Computed values

r²SCAN predicts that a (010)-oriented film of Pd<sub>6</sub>Cu<sub>5</sub>Ge (slab thickness of about 13 Å, surface indexed in the ordered cell) has an average DOS within approximately ±0.2 eV of the Fermi level of 0.299 states/eV per atom. MS0 predicts that a two-dimensional (2D) nanosheet of Ni<sub>5</sub>GaSe<sub>2</sub> [I4/mmm] (2-layer) has an average DOS within approximately ±0.2 eV of the Fermi level of 0.468 states/eV per atom. MGGAC predicts that a (110)-oriented film of Ca<sub>4</sub>Al<sub>2</sub>N (film thickness ~8 Å, plane indexed on the ordered lattice, Ba replacing the outermost Ca atoms) has an average DOS within approximately ±0.2 eV of the Fermi level of 0.350 states/eV per atom. BEEF-vdW predicts that the (10-10) surface of Zr<sub>6</sub>ZnSb<sub>2</sub> [P-62m] (film 13.2 angstroms in thickness) has an average DOS within approximately ±0.2 eV of the Fermi level of 1.028 states/eV per atom. GGA-PBEsol predicts that the (001) surface of PdNi<sub>2</sub>P [Cmcm] (film 6.5 angstroms in thickness) has an average DOS within approximately ±0.2 eV of the Fermi level of 0.587 states/eV per atom. GGA-PBEsol gives the (001) surface of Co<sub>2</sub>PdNi<sub>6</sub> [C2/m] (film 21.3 angstroms in thickness) an average DOS within approximately ±0.2 eV of the Fermi level of 1.315 states/eV per atom, a spin polarization around the Fermi energy of -76.34 % and a highest spin moment of any atom of 1.845 μ_B. HISS gives the (11-20) surface of Co3Ni2Ag [P-6m2] (3.8 Å film) (remark: doubtful: the cells may be in different spin or electronic states, so their differences needn't come from the stated change) an average DOS within approximately ±0.2 eV of the Fermi level of 0.228 states/eV per atom, a spin polarization around the Fermi energy of 16.61 % and a highest spin moment of any atom of 2.220 μ_B. GGA-PBEsol predicts that the (001) surface of Rh<sub>2</sub>Pd<sub>13</sub> [P-1] (film 7.6 angstroms in thickness) has an average DOS within approximately ±0.2 eV of the Fermi level of 1.894 states/eV per atom, a spin polarization around the Fermi energy of -9.79 % and a highest spin moment of any atom of 0.914 μ_B. GGA-PBEsol gives a (110)-oriented film of RuPtP (approx. thickness 8 Å, Ir instead of the outermost Pt) an average DOS within approximately ±0.2 eV of the Fermi level of 0.786 states/eV per atom. WC predicts that the (11-20) surface of ScZrN<sub>2</sub> [R-3m] (film 6.4 angstroms in thickness) has an average DOS within approximately ±0.2 eV of the Fermi level of 0.501 states/eV per atom. GGA-PBEsol gives the (10-10) surface of CoAgAl<sub>2</sub> [P-3m1] (film 9.8 angstroms in thickness) an average DOS within approximately ±0.2 eV of the Fermi level of 0.483 states/eV per atom, a spin polarization around the Fermi energy of -12.56 % and a highest spin moment of any atom of 0.584 μ_B. GGA-PBEsol gives Nb<sub>5</sub>Mo<sub>4</sub> [P-3m1] an average DOS within approximately ±0.2 eV of the Fermi level of 0.602 states/eV per atom, a shear modulus (VRH average) of 83.08 GPa, a Hill Young's modulus E<sub>H</sub> of 221.9 GPa, a Poisson's ratio (Hill) of 0.336, a longitudinal acoustic velocity (polycrystalline average) of 5.936 km s⁻¹ and a transverse acoustic velocity v<sub>T</sub> in polycrystalline form of 2.951 km s⁻¹. optB88-vdW gives the (10-10) surface of AgMnSe<sub>2</sub> [P-3m1] (film 13.0 angstroms in thickness) an average DOS within approximately ±0.2 eV of the Fermi level of 0.348 states/eV per atom, a spin polarization around the Fermi energy of 99.18 % and a highest spin moment of any atom of 4.085 μ_B. MS1 gives the (100) surface of LiO3 [Imm2] (4.1 Å film) an average DOS within approximately ±0.2 eV of the Fermi level of 0.697 states/eV per atom. MS0 predicts that a two-dimensional (2D) nanosheet of VSn<sub>2</sub>Se<sub>6</sub> [P-31m] (2-layer) (remark: doubtful: the cells may differ in a second way, such as a distortion that only some of them made, so their differences needn't come from the stated change) has an average DOS within approximately ±0.2 eV of the Fermi level of 0.238 states/eV per atom. HSE predicts that the (110) surface of Ru<sub>3</sub>PtGeSi<sub>3</sub> [P4mm] (film 4.2 angstroms in thickness) (remark: doubtful) has an average DOS within approximately ±0.2 eV of the Fermi level of 0.365 states/eV per atom. HSE predicts that the (110) surface of Mn<sub>3</sub>Co<sub>5</sub>Ni<sub>2</sub> [P4/mmm] (film 3.4 angstroms in thickness) (remark: not the ground state) has an average DOS within approximately ±0.2 eV of the Fermi level of 0.195 states/eV per atom, a spin polarization around the Fermi energy of 37.01 % and a highest spin moment of any atom of 4.145 μ_B. LDA (VWN) gives the (110) surface of MgSc<sub>3</sub>In [Cmcm] (film 9.1 angstroms in thickness) an average DOS within approximately ±0.2 eV of the Fermi level of 1.573 states/eV per atom. HISS predicts that the (110) surface of CrRu<sub>2</sub>Zn [P4/mmm] (film 6.1 angstroms in thickness) has an average DOS within approximately ±0.2 eV of the Fermi level of 0.667 states/eV per atom. vdW-DF gives the (100) surface of WRhPtNi [I-4m2] (7.6 Å film) an average DOS within approximately ±0.2 eV of the Fermi level of 1.100 states/eV per atom. PBEsol+SOC gives IrCo [I4<sub>1</sub>/amd] an average DOS within approximately ±0.2 eV of the Fermi level of 1.260 states/eV per atom, a highest spin moment of any atom of 0.808 μ_B and a maximum absolute site-resolved orbital moment m<sub>orb</sub> of 0.046 μ_B. r²SCAN gives the (11-20) surface of ScCu4P2 [R-3m] (9.8 Å film) an average DOS within approximately ±0.2 eV of the Fermi level of 0.275 states/eV per atom. vdW-DF-C09 gives LaRh<sub>2</sub>SbAs [P4/nmm] an average DOS within approximately ±0.2 eV of the Fermi level of 0.687 states/eV per atom. PBEsol+D3(BJ) gives a (010) film of La6Ag5Al (about 8 Å thick ({110} on the underlying cubic axes), with Mg for the outermost Ag) (remark: doubtful) an average DOS within approximately ±0.2 eV of the Fermi level of 1.226 states/eV per atom. r²SCAN gives the (110) surface of TiNi<sub>2</sub>Cu [P4/mmm] (film 10.7 angstroms in thickness) an average DOS within approximately ±0.2 eV of the Fermi level of 0.423 states/eV per atom. r²SCAN gives the (10-10) surface of Sr<sub>5</sub>Mg [P-62m] (film 12.1 angstroms in thickness) (remark: doubtful) an average DOS within approximately ±0.2 eV of the Fermi level of 0.973 states/eV per atom. GGA-PBEsol gives ordered Ba<sub>1.5</sub>Sr<sub>1.5</sub>Mg [Immm] an average DOS within approximately ±0.2 eV of the Fermi level of 1.185 states/eV per atom, a shear modulus (VRH average) of 8.56 GPa, a Hill Young's modulus E<sub>H</sub> of 21.11 GPa, a Poisson's ratio (Hill) of 0.233, a longitudinal acoustic velocity (polycrystalline average) of 2.764 km s⁻¹ and a transverse acoustic velocity v<sub>T</sub> in polycrystalline form of 1.630 km s⁻¹. HSE predicts that the (110) surface of Ti3MoRu2 [P4/mmm] (8.7 Å film) has an average DOS within approximately ±0.2 eV of the Fermi level of 0.607 states/eV per atom. HSE gives NbPdGa [I4mm] an average DOS within approximately ±0.2 eV of the Fermi level of 0.322 states/eV per atom and an average Fermi velocity of 6.032 10⁵ m/s. r²SCAN predicts that a (001)-oriented film of MoCo<sub>2</sub> (approximately 8 Å in thickness, {0001}-oriented in the parent hexagonal frame, ruthenium in place of the outermost cobalt) has an average DOS within approximately ±0.2 eV of the Fermi level of 1.009 states/eV per atom. r2SCAN+rVV10 gives the (100) surface of NbCoP [Pnma] (film 12.1 angstroms in thickness) an average DOS within approximately ±0.2 eV of the Fermi level of 0.827 states/eV per atom. rev-vdW-DF2 predicts that TaPtS2Se2 [Cm] has an average DOS within approximately ±0.2 eV of the Fermi level of 0.562 states/eV per atom.